1. chromium titanium telluride CrTi2Te6 (P-3m1, No. 164): r2SCAN+rVV10 Cr 3d PDOS at EF (states/eV/Cr atom) 0.28, Ti 3d PDOS at EF (states/eV/Ti atom) 0.79, Te 5s PDOS at EF (states/eV/Te atom) 0.007, Te 5p PDOS at EF (states/eV/Te atom) 0.28
2. CsLiB2Br8 (R-3): r2SCAN+rVV10 theoretical E_gap 5.15 eV
3. Fe3Sb(PO4)4 (Pm, No. 6): r2SCAN+U DOS at EF with SOC 0.11 per eV per atom
4. BaZn(TeO3)Cl2 (Pnma): r²SCAN dNN(Te–O) 1.83 Å, dNN(Zn–O) 1.91 Å, dNN(Zn–Cl) 2.23 Å, dNN(Ba–O) 2.60 Å, dNN(Ba–Cl) 3.19 Å
5. Ba-Pd-Cu-Ga compound BaPdCuGa2 (P4/nmm, No. 129): r²SCAN unscreened Drude ħω_p 4.61 eV, minimum unscreened ħω_p over polarizations 3.21 eV, position of the lowest plasmon resonance 10.97 eV, plasmonic quality factor −ε1/ε2 at 633 nm 1.0, solar absorptance of an opaque sample 33 %, T_lum (film thickness 10 nm) 37 %
6. Mn-Fe-Ga compound Mn4Fe2Ga3 (P-3m1, No. 164): r²SCAN bulk resistivity times mean free path along the axis where the product is largest 15.2 ×10⁻¹⁶ Ω m², current spin polarization 75 %
7. sodium mercury iodide Na2HgI4 (Fd-3m, No. 227): r2SCAN+rVV10 quadrupole asymmetry parameter for iodine 0.00, size of the I NMR quadrupolar coupling CQ 778 MHz, highest ν_NQR(I) 233 MHz
8. Y-Mg-Au-Cd compound Y3Mg2Au3Cd (Amm2, No. 38): r²SCAN interband part of Im ε(ω) at a photon energy of 3 eV 7.6, interband part of Im ε(ω) at a photon energy of 5 eV 6.8